Calculated properties

r²SCAN+rVV10 gives ScInSe$_{2}$ (R-3m, rhombohedral) a magnetization M of 0.00 Bohr magnetons per atom.
r2SCAN meta-GGA gives Ti$_{3}$SnO$_{8}$ (P2, monoclinic) a magnetization M of 0.00 Bohr magnetons per atom.
r2SCAN meta-GGA gives BiRu$_{2}$O$_{6}$ (P-31m, trigonal) a density of 7.31 g/cm^3, an E$_{hull}$ (compound itself excluded from the hull) of 28 meV per atom and a cohesive energy (E$_{coh}$) of 4.71 eV/atom.
r2SCAN meta-GGA gives the (102) surface of Fe8Co2Cu (C2/m) a surface energy γ of 2.55 J/m2.
r2SCAN meta-GGA gives KHCO$_{2}$ (Cmcm, orthorhombic) a density of 2.04 g/cm^3, an E$_{hull}$ (compound itself excluded from the hull) of 96 meV per atom and a cohesive energy (E$_{coh}$) of 4.67 eV/atom.
r2SCAN meta-GGA predicts that LaB4 (P4/mbm) has a formation energy from the elements of -0.62 eV/atom.
HSE06 hybrid DFT predicts that MgB$_{2}$O$_{4}$ (C2/c, monoclinic) has a calculated energy band gap of 8.87 eV.
r²SCAN+rVV10 predicts that Y(OH)$_{2}$Cl (P2$_{1}$/m, monoclinic) has a G of 29 GPa and a Young's modulus E of 75 GPa.